With PET-OMat-S (machine-learned potential), we obtain for Ga5InP4As2 in Cm (remark: without LO-TO splitting) a top optical phonon of 354 cm⁻¹.
Calculations on a nanosheet of ReSSe (on the lattice of WSSe) with GGA-PBEsol (remark: without LO-TO splitting) yield a top optical phonon of 375 cm⁻¹.